compound, space group, system, functional, remark, result
ZB GaAs, -, "Ta at an interstitial site (Ta_i), charge +2, spin 3/2, about Td symmetry, nucleus: Ga with 4 As at 2.37 to 2.54 Å and 1 Ta at 2.68 Å, 2.68 Å from the atom with the most spin, mean of 4 alike", DD-PBE0 on HSE06 geometries, the isotropic part lacks core polarization, ⁶⁹Ga isotropic hyperfine coupling -11.9 MHz; axial hyperfine coupling constant b of ⁶⁹Ga (with A∥ = a + 2b) 2.58 MHz
rutile SnO2, P42/mnm, "Cd on Sn's site, in its lowest form at each charge", DD-r²SCAN, not checked against measurements, relaxation volume ΔV_rel of the 0 charge state 3.6 Å^3
hydrolytic cleavage of the germanium–silicon bond of the SiGe model compound Ge(OH)F2-SiH3 by H2O in an aqueous medium, -, "associative pathway in pure water, 3 extra explicit H2O", r²SCAN-D4/SMD//B3LYP-D4, this method missed its lab check; the change with temperature is unreliable; ωB97M-V's barriers for Ge and SiGe are far above those from measured etch rates, common logarithm of the transition-state theory (TST) rate per bond per second in pure water at 80 °C -12.5; common logarithm of the transition-state theory (TST) rate per bond per second in pure water at 160 °C -9.4
amorphous Ga-Zn oxide (Ga:Zn = 5:1), -, "O atom (bonded to 3 Ga; 3.71 Å from the defect) at interstitial H (charge -1; as H on metal; nearest metals Ga at 1.6 Å, Ga at 2.3 Å, Ga at 2.8 Å, Ga at 2.9 Å and Zn at 3.0 Å)", HSE06 on r²SCAN geometries, such values missed their lab check; a learned potential made the glass; usually not the lowest form at this charge, C_Q (e²qQ/h) of ¹⁷O 6.29 MHz
monoclinic HfO2, P21/c, "Ba on Hf's site next to F on O's site, charge -3, on the O site with 3 Hf at 2.04 to 2.14 Å, atom: F with 2 Hf at 2.04 to 2.28 Å, 3 O at 2.26 to 2.58 Å and 1 Ba at 2.51 Å, part of the defect", PBEsol ΔSCF on r²SCAN geometries, "such values missed their lab check, which had only other elements", F 1s binding energy minus that of fluorine substituting for oxygen in charge state +1 -1.77 eV
wurtzite AlN, -, "B–Mg defect pair (B_Al–Mg_Al), charge 0, spin 1/2, about Cs symmetry, nucleus: Al with 4 N at 1.84 to 1.89 Å, 1.89 Å from the atom with the most spin, mean of 2 alike", DD-PBE0 on HSE06 geometries, -, quadrupole coupling constant CQ(²⁷Al) 4.83 MHz; local spin population from Voronoi analysis 0.000 electrons
rock-salt MgO, -, "Li–Na defect pair (Li_Mg–Na_Mg), most favourable atomic arrangement for each defect charge", HSEsol, the pair may not be bound; not checked against measurements, "relaxation volume of the defect with charge -2, electron chemical potential at the VBM 7.1 Å^3; relaxation volume (charge state -2, electron reservoir at the CBM) -13.2 Å^3; (dE_f/dε_∥)_min over orientations, (001) biaxial strain, tension positive, q = -2, EF = E_VBM -113 meV/%; upper bound over defect orientations of the formation energy change per unit tensile biaxial strain in the (001) plane, charge -2, Fermi level at VBM -104 meV/%; lowest slope of formation energy vs. tensile strain among defect orientations, uniaxial stress along [110], charge -2, Fermi level at the valence band maximum -57 meV/%; maximum strain derivative of the defect formation energy over orientations, uniaxial tension along [110], charge state -2, Fermi level at the VBM -48 meV/%"
amorphous In-Ga mixed oxide with a molar In-to-Ga ratio of 2:1, -, "O atom (bonded to 3 In; 3.50 Å from the defect) at interstitial H (charge +1; as a hydroxyl; nearest metals In at 2.3 Å, Ga at 2.4 Å, Ga at 2.7 Å, In at 3.0 Å and In at 3.2 Å)", DFT (r2SCAN), such values missed their lab check; a learned potential made the glass, C_Q (e²qQ/h) of ¹⁷O 5.53 MHz; asymmetry parameter η of the electric field gradient tensor 0.38
SnF4(001), -, "ligand transfer F* + BCl3 → Cl* + BFCl2, which hands Cl to a top Sn atom (originally bonded to 6 F; already with 1 Cl in place of as many F), 1.65 nm² cell", ωB97M-V//r²SCAN+rVV10, r2SCAN+rVV10 missed its lab check on barriers, "E(TS) − E(adsorbed state) 0.78 eV; ETS − E_separated reactants 0.49 eV; Ea,rev (from the adsorbed products) 0.15 eV"
wurtzite-type GaN with calcium substituted on 8.33% and niobium on 4.17% of the cation sites, -, "cell and ions relaxed to zero stress, single Ga42Ca4Nb2N48 SQS cell", DFT (r2SCAN), the same calculation in r2SCAN+rVV10 missed its lab check, "basal-plane high-frequency permittivity ε∞,11, 3 ∥ c 5.64; εzz^∞ (z ∥ c) 5.81"
Ga2O3 (amorphous), -, "O atom (bonded to 3 Ga at 1.81 to 1.95 Å), defect-free quenched configuration #5", LAK on r²SCAN geometries, such values missed their lab check; a learned potential made the glass, C_Q (e²qQ/h) of ¹⁷O 3.73 MHz
the gas-phase abstraction SiH(CH3)3 + Cl → Si(CH3)3 + HCl, -, -, CCSD(T)//ωB97X-D3(BJ), -, reaction enthalpy ΔHr (298 K) -32.1 kJ/mol